compound  symmetry  system  functional  remark  ionisation energy [eV]  measured
Y2CI2  P-3m1  sheet, 1 layer  r²SCAN+rVV10  -  5.34  -
rubidium vanadium chloride RbVCl₆  C2/m  (010)-oriented surface, 6.9 Å slab  r2SCAN  -  7.45  -
gold cobalt fluoride AuCoF₆  P1̄  2D sheet, 2-layer-thick film  HSE12  -  10.99  -
Cs₂PbSbH  P2₁/m  (010)-oriented surface, 13.9 Å slab  rMS-RPBEl  -  2.43  -
cadmium tin chloride CdSnCl₆  R3̄  (112̄0)-oriented surface, 9.4 Å slab  HSE06  -  8.53  -
Bi₂STeI₂  -  neutral S-on-Te antisite in a sheet, 36-atom supercell  r2SCAN  doubtful  6.42  -
nickel oxide Ni₅O₈  C2/m  (100)-oriented surface, 9.0 Å slab  HSE06  not the ground state  6.42  -
SnPt2Se6  -  In substituting for Sn in a sheet, 1 in 4  HSE12s  -  6.29  -
TlGeSbBr₆  P312  (112̄0)-oriented surface, 10.7 Å slab  HSE06  -  6.76  -
CdZn2O3  Cc  (010) surface, 5.0 Å film  r2SCAN  -  5.45  -
zirconium nickel sulfide Zr₂NiS₄  Cm  (010)-oriented surface, 7.3 Å slab  r2SCAN  -  4.78  -
NaTaOCl₄  -  neutral vacant Na site in a sheet, 28-atom supercell  HSEsol  -  8.56  -
rubidium hexaiodopalladate(IV) (Rb₂PdI₆)  I4/m  (101)-oriented surface, 19.0 Å slab  HSE06  -  6.12  -
BeCdSSe  P3m1  (112̄0)-oriented surface, 9.5 Å slab  mTASK  -  5.56  -
ordered Sc₀.₅Ga₀.₂₅Al₀.₂₅N  C2/m  (010)-oriented surface, 6.1 Å slab  LDA  -  4.32  -
Cs₂ZrCl₄Br₂  C2/m  (001)-oriented surface, 12.2 Å slab  HSE06  -  7.30  -
RbAuS2  P4/mbm  (101) surface, 14.5 Å film  r2SCAN  -  4.57  -
CaCu2S2  P-3m1  (11-20) surface, 11.5 Å film  EV93  -  3.53  -
ordered GaSe₀.₇₅S₀.₂₅  C2/m  2D sheet, 3-layer-thick film  HISS+SOC  doubtful  6.14  -
Cs2GeCl4Br2  I4/mmm  (100) surface, 11.1 Å film  r2SCAN  -  6.90  -
AuSbS₂  P1̄  (001)-oriented surface, 11.9 Å slab  r2SCAN  -  5.78  -
rubidium lithium tungsten oxide RbLiWO₄  I4̄  (100)-oriented surface, 8.6 Å slab  HSE06  -  7.95  -
La-Ag-In-Ga compound LaAgInGa  F4̄3m  (110)-oriented surface, 5.0 Å slab  WC  -  3.12  -
ordered Mg₀.₈Cd₀.₂Te  R3m  (112̄0)-oriented surface, 6.8 Å slab  SCAN  -  5.81  -
pseudobrookite-type Sc₂TiO₅  -  (001)-oriented surface, 20.0 Å slab  HSE06  -  8.36  -
Ag₂CdSiS₂Se₂  Fmm2  (110)-oriented surface, 8.5 Å slab  PBEsol  -  5.63  -
Rb2MnHgCl6  Fm-3m  (100) surface, 10.8 Å film  HSE06  not the ground state  6.66  -
gold gallium sulfide AuGaS₂  Cc  (010)-oriented surface, 12.6 Å slab  HSE06  -  6.41  -
double perovskite MgLa₂ZrO₆  -  (010)-oriented surface, 8.6 Å slab  r2SCAN  -  5.79  -
lithium iodide (LiI)  Fm3̄m  (110)-oriented surface, 4.2 Å slab  LDA  -  6.26  LiI (Fm-3m): ionisation energy = 7.3 eV (photoemission threshold)
InCrO3  Pnma  (100) surface, 10.7 Å film  r2SCAN  not the ground state  5.24  -
ordered InP₀.₇₅As₀.₂₅  P3m1  (112̄0)-oriented surface, 6.3 Å slab  r2SCAN  -  5.63  -